Computed values

amorphous In-Ga-Zn-O (In:Ga:Zn = 1:1:4), metal with a share of the trapped electrons at interstitial H (charge -1; with two electrons trapped on metals); r2SCAN (remark: such values missed their lab check; a learned potential made the glass; most sites may ionize in a larger cell; most sites include a lasting rearrangement of the glass; most sites are probably less stable than at charge +1); ⁶⁷Zn nuclear quadrupole coupling constant C_Q (mean absolute value, 15 sites with Zn in that position): 17.4 MHz; min abs(C_Q) of ⁶⁷Zn over 15 sites where the atom is Zn: 11.3 MHz; largest absolute ⁶⁷Zn NQCC (C_Q) of 15 sites with Zn in that position: 30.3 MHz; 1σ scatter of absolute ⁶⁷Zn C_Q values over 15 sites occupied by Zn: 5.7 MHz